{"compound": "4H-SiC", "space_group": "P63mc", "system": "Hf on C's site, 4H polytype, hexagonal (h) C site, neutral, Hf relaxed off the site, like an interstitial beside a vacancy, 1e20 defects/cm³, averaged over directions", "method": "r2SCAN + T-matrix and Boltzmann transport", "remark": "this method missed its lab check", "reduction in lattice thermal conductivity at 300 K [%]": 77, "added lattice thermal resistivity Δ(1/κ_L) at 300 K [m K/kW]": 7.8}
{"compound": "wurtzite AlN", "space_group": "P63mc", "system": "Ni on Al's site, neutral, 3 unpaired electrons, 1e20 defects/cm³, averaged over directions", "method": "r2SCAN + T-matrix and Boltzmann transport", "remark": "this method missed its lab check; leaves out scattering by the defect's spin or reorientation", "reduction in lattice thermal conductivity at 300 K [%]": 46, "added lattice thermal resistivity Δ(1/κ_L) at 300 K [m K/kW]": 2.5}
{"compound": "MgO", "space_group": "Fm-3m", "system": "vacancy on O's site, charge +2, no free-carrier scattering, 1e20 defects/cm³", "method": "PBEsol (partly with r2SCAN force constants) + T-matrix and Boltzmann transport", "remark": "the same calculation in r2SCAN missed its lab check on dopants that give free carriers; the defect's scattering is probably a little low; a lower structure may have been missed; this charge state may not be the stable one", "reduction in lattice thermal conductivity at 300 K [%]": 22, "added lattice thermal resistivity Δ(1/κ_L) at 300 K [m K/kW]": 5.4}
{"compound": "sapphire (aluminum oxide)", "system": "F dopant on an O site (F_{O}), charge +1, no free-carrier scattering, 1e20 defects/cm³, averaged over directions", "method": "PBEsol (partly with r2SCAN force constants) + T-matrix and Boltzmann transport", "remark": "the same calculation in r2SCAN missed its lab check on dopants that give free carriers; the defect's scattering is probably a little low", "reduction in lattice thermal conductivity at 300 K [%]": 6.3, "added lattice thermal resistivity Δ(1/κ_L) at 300 K [m K/kW]": 1.9}
{"compound": "indium gallium zinc oxide", "space_group": "#160", "system": "Ge dopant on a Zn site (Ge_{Zn}), ordered model, charge +2, no free-carrier scattering, 1e20 defects/cm³, averaged over directions", "method": "HSE06 (partly with r2SCAN force constants) + T-matrix and Boltzmann transport", "remark": "the same calculation in r2SCAN missed its lab check on dopants that give free carriers; the defect's scattering is probably a little low; the real, disordered material conducts heat much less well; probably a little high, from the phonon mesh", "reduction in lattice thermal conductivity at 300 K [%]": 17, "added lattice thermal resistivity Δ(1/κ_L) at 300 K [m K/kW]": 8.3}
{"compound": "zincblende GeSi", "system": "Ga dopant on a Ge site (Ga_{Ge}), ordered model, charge -1, no free-carrier scattering, 1e20 defects/cm³", "method": "HSE06 (partly with r2SCAN force constants) + T-matrix and Boltzmann transport", "remark": "the same calculation in r2SCAN missed its lab check on dopants that give free carriers; the real, disordered material conducts heat much less well", "reduction in lattice thermal conductivity at 300 K [%]": 12, "added lattice thermal resistivity Δ(1/κ_L) at 300 K [m K/kW]": 1.0}
{"compound": "diamond cubic Si", "space_group": "Fd-3m", "system": "Cu on Si's site, charge -1, no free-carrier scattering, 1e20 defects/cm³", "method": "r2SCAN + T-matrix and Boltzmann transport", "remark": "this method missed its lab check on dopants that give free carriers; rough, as its electronic state depends on the k-points; sensitive to a small gap between the defect's levels", "reduction in lattice thermal conductivity at 300 K [%]": 67, "added lattice thermal resistivity Δ(1/κ_L) at 300 K [m K/kW]": 13}
{"compound": "β-silicon nitride", "system": "Ge dopant on a Si site (Ge_{Si}), charge -2, Ge relaxed off the site, like an interstitial beside a vacancy, no free-carrier scattering, 1e20 defects/cm³, averaged over directions", "method": "PBEsol (partly with r2SCAN force constants) + T-matrix and Boltzmann transport", "remark": "the same calculation in r2SCAN missed its lab check on dopants that give free carriers; the defect's scattering is probably a little low; may not be converged in the phonon mesh; this method makes the pure crystal's conductivity far too high; a defect's relative effect may be much too large", "reduction in lattice thermal conductivity at 300 K [%]": 60}
{"compound": "gallium(III) nitride", "system": "interstitial O atom (Oᵢ), charge +1, 1 unpaired electron, no free-carrier scattering, 1e20 defects/cm³, averaged over directions", "method": "PBEsol (partly with r2SCAN force constants) + T-matrix and Boltzmann transport", "remark": "the same calculation in r2SCAN missed its lab check on dopants that give free carriers; the defect's scattering is probably a little low; leaves out scattering by the defect's spin or reorientation; from a small supercell, whose images affect the defect strongly", "reduction in lattice thermal conductivity at 300 K [%]": 46, "added lattice thermal resistivity Δ(1/κ_L) at 300 K [m K/kW]": 3.8}
{"compound": "cubic boron arsenide", "system": "Ga dopant on a B site (Ga_{B}), neutral, 1e20 defects/cm³", "method": "PBEsol (partly with r2SCAN force constants) + T-matrix and Boltzmann transport", "remark": "the same calculation in r2SCAN missed its lab check", "reduction in lattice thermal conductivity at 300 K [%]": 86, "added lattice thermal resistivity Δ(1/κ_L) at 300 K [m K/kW]": 4.9}
{"compound": "carbon", "space_group": "#227", "system": "H on a lattice site (H_{C}), charge -1, 2 unpaired electrons, H relaxed off the site, no free-carrier scattering, 1e20 defects/cm³", "method": "r2SCAN + T-matrix and Boltzmann transport", "remark": "this method missed its lab check on dopants that give free carriers; leaves out scattering by the defect's spin or reorientation", "reduction in lattice thermal conductivity at 300 K [%]": 67, "added lattice thermal resistivity Δ(1/κ_L) at 300 K [m K/kW]": 0.87}
{"compound": "indium(III) arsenide", "system": "Te dopant on an As site (Te_{As}), charge +1, no free-carrier scattering, 1e20 defects/cm³", "method": "r2SCAN + T-matrix and Boltzmann transport", "remark": "this method missed its lab check on dopants that give free carriers; the defect's scattering is probably a little low; the host's gap nearly or wholly closes in this functional", "reduction in lattice thermal conductivity at 300 K [%]": 28, "added lattice thermal resistivity Δ(1/κ_L) at 300 K [m K/kW]": 16}
{"compound": "gallium(III) phosphide", "system": "Sb dopant on a P site (Sb_{P}), neutral, 1e20 defects/cm³", "method": "PBEsol (partly with r2SCAN force constants) + T-matrix and Boltzmann transport", "remark": "the same calculation in r2SCAN missed its lab check", "reduction in lattice thermal conductivity at 300 K [%]": 60, "added lattice thermal resistivity Δ(1/κ_L) at 300 K [m K/kW]": 15}
{"compound": "aluminum arsenide", "system": "C dopant on an Al site (C_{Al}), charge -1, no free-carrier scattering, 1e20 defects/cm³", "method": "HSE06 (partly with r2SCAN force constants) + T-matrix and Boltzmann transport", "remark": "the same calculation in r2SCAN missed its lab check on dopants that give free carriers; the defect's scattering is probably a little low; from a small supercell, whose images affect the defect strongly; the force constants are rough", "reduction in lattice thermal conductivity at 300 K [%]": 59, "added lattice thermal resistivity Δ(1/κ_L) at 300 K [m K/kW]": 14}
{"compound": "zincblende boron phosphide", "system": "N dopant on a P site (N_{P}), neutral, 1e20 defects/cm³", "method": "r2SCAN + T-matrix and Boltzmann transport", "remark": "this method missed its lab check", "reduction in lattice thermal conductivity at 300 K [%]": 23, "added lattice thermal resistivity Δ(1/κ_L) at 300 K [m K/kW]": 0.63}
{"compound": "tetragonal germania", "system": "P dopant on a Ge site (P_{Ge}), charge +1, no free-carrier scattering, 1e20 defects/cm³, averaged over directions", "method": "r2SCAN + T-matrix and Boltzmann transport", "remark": "this method missed its lab check on dopants that give free carriers; the defect's scattering is probably a little low", "reduction in lattice thermal conductivity at 300 K [%]": 12, "added lattice thermal resistivity Δ(1/κ_L) at 300 K [m K/kW]": 2.6}
{"compound": "c-indium(III) oxide", "system": "W dopant on an In site (W_{In}), C2-symmetric In site, charge +3, no free-carrier scattering, 1e20 defects/cm³", "method": "r2SCAN + T-matrix and Boltzmann transport", "remark": "this method missed its lab check on dopants that give free carriers; the defect's scattering is probably a little low", "reduction in lattice thermal conductivity at 300 K [%]": 21, "added lattice thermal resistivity Δ(1/κ_L) at 300 K [m K/kW]": 19}